Simulation summary

- Ag2BeSiS4 (I-4): r2SCAN volume 19 Å³/atom
- YBi2ScO8 (C2): r2SCAN+rVV10 volume 12 Å³/atom
- LiBeB5As (P21/c): r2SCAN+rVV10 volume 9 Å³/atom
- NaCaMgCo2Ge2 (P4/nmm): PBEsol volume 20 Å³/atom
- ThV26 (Im-3m): r2SCAN volume 14 Å³/atom
- Sr4PdO5 (I4/m), non-spin-polarized: r2SCAN+rVV10 volume 16 Å³/atom
- Lu11AgTa4O28 (P1), non-spin-polarized: r2SCANh volume 13 Å³/atom
- Zn3In2Ge3Te9 (P3m1): r2SCAN+rVV10 volume 28 Å³/atom